DFT results

Crystal; Symmetry; System; Theory; Remark; Result
titanite-type AlCaO5Ta; -; Al-on-Ta antisite defect, in the growth that favours it most; r2SCAN with HSE06 band edges; -; defect formation energy with EF halfway between the VBM and CBM 0.97 eV
tetragonal GeHfTe; #129; conduction electrons; HSE06+SOC; -; "Seebeck coefficient at 300 K and a carrier concentration of 1e+18 cm⁻³ -2 μV K⁻¹; Seebeck coefficient at 300 K and a carrier concentration of 1e+19 cm⁻³ -2 μV K⁻¹"
Bi2O2S(021)/RbYS2(0001) junction; -; -; r2SCAN+rVV10 with HSE06 band edges; this method missed its lab check; conduction band offset (film relative to the substrate) -2.78 eV
CsTlCuCl4; P21/m; -; r2SCAN+rVV10 shifted to the HSE06 gap; -; direct optical absorption coefficient α at λ = 589 nm 9.0 per μm
monoclinic C7H2Ag2O6; #15; -; r2SCAN+SOC; -; S (undoped, third-best conducting axis, 900 K) 377 μV K⁻¹
orthorhombic In4IrNiSr2; #38; 193Ir Mössbauer spectrum; r2SCAN; -; "Mössbauer quadrupole splitting of iridium 2.36 mm/s; Ir-site Vzz 15.3 ×10²¹ V/m²; η of the EFG at Ir 0.01"
rhombohedral BiCa2O6Zr; #146; -; r2SCAN; -; "number of 2p electrons per oxygen atom in filled states 5.1; occupied O 2p band center relative to the valence band maximum -2.93 eV"
hexagonal CaGeZn; #187; -; HSE06+SOC; -; "intrinsic a-axis thermopower at 300 K -8 μV K⁻¹; intrinsic a-axis thermopower at 900 K 6 μV K⁻¹"
tetragonal Co4NiSc5; #123; -; r2SCAN+SOC; -; "MAE density -0.042 MJ/m³; magnetic anisotropy energy (MAE) -0.010 meV per magnetic atom"
monoclinic Cl4NpRb; #15; -; r2SCAN+rVV10 shifted to the HSE06 gap; -; refractive index at a wavelength of 589 nm 1.37
orthorhombic Au2MgPd3; #65; 197Au Mössbauer spectrum; r2SCAN; -; "Mössbauer quadrupole splitting of gold -0.72 mm/s; Au-site Vzz -6.62 ×10²¹ V/m²; η of the EFG at Au 0.35"
amorphous In11Te89; -; -; r2SCAN with HSE06's shift; -; calculated band gap energy by the Tauc method 0.676 eV
cubic GaIrMgTi; #216; -; HSE06+SOC; -; thermoelectric power of the undoped crystal at 900 K 417 μV K⁻¹
orthorhombic AlCs2MnS4; #70; -; r2SCAN+rVV10 shifted to the HSE06 gap; -; direct optical absorption coefficient α at λ = 589 nm 7.7 per μm
tetragonal AlSr2; #139; -; r2SCAN; -; "ωp 3.12 eV; square root of the mean-square Fermi velocity 5.88 ×10⁵ m/s; ρλ 31.6 ×10⁻¹⁶ Ω m²; lowest free-carrier plasma energy 1.34 eV; plasma frequency along the direction where it is highest 3.70 eV; ρλ product along the best axis 23.2 ×10⁻¹⁶ Ω m²"
CaLa; P-3m1; -; r2SCAN; -; "Ca-site Vzz -0.36 ×10²¹ V/m²; η of the EFG at Ca 0.00; magnitude of e²qQ/h at the Ca site 0.351 MHz; position of the highest-frequency peak in the calcium NQR spectrum 0.075 MHz; La-site Vzz -0.47 ×10²¹ V/m²; η of the EFG at La 0.00"
triclinic BrCuGaI3; #1; -; r2SCAN+rVV10; -; "Cu root mean square displacement (1D RMSD) at 298 K 0.171 Å; Ga root mean square displacement (1D RMSD) at 298 K 0.137 Å; I root mean square displacement (1D RMSD) at 298 K 0.152 Å; Br root mean square displacement (1D RMSD) at 298 K 0.158 Å"
tetragonal CrFeGeMn; #119; -; r2SCAN; -; "ρλ figure of merit along the worst transport axis 26.8 ×10⁻¹⁶ Ω m²; current spin polarisation P -43 %"
PbS(100)/Te(10-10) junction; -; -; r2SCAN+rVV10 with HSE06 band edges; this method missed its lab check; "valence band offset (film relative to the substrate) 0.06 eV; conduction band offset (film relative to the substrate) 0.01 eV"
monoclinic AgCrP2Se6; #5; -; r2SCAN+rVV10; -; "Ag root mean square displacement (1D RMSD) at 298 K 0.187 Å; Cr root mean square displacement (1D RMSD) at 298 K 0.098 Å; P root mean square displacement (1D RMSD) at 298 K 0.097 Å; Se root mean square displacement (1D RMSD) at 298 K 0.110 Å"
cubic Ir6O19Sr4; #197; -; r2SCAN; -; "Ir-site Vzz -20.0 ×10²¹ V/m²; η of the EFG at Ir 0.05"
trigonal GeO6RhSb; #163; -; r2SCAN; -; "electron effective mass including polaronic renormalisation 1.7 mₑ; effective mass of the hole polaron 4.1 mₑ"
Cu2GeTe3(010)/Pb2ZrTiO6(100) [perovskite (110)]; -; -; r2SCAN+rVV10; -; "d_min (film–substrate) 2.90 Å; interfacial dipole shift 0.60 eV"
monoclinic Co3F4O2; #14; -; r2SCAN+U shifted to the HSE06 gap; -; threshold energy for direct absorption of 10 per micrometer 2.54 eV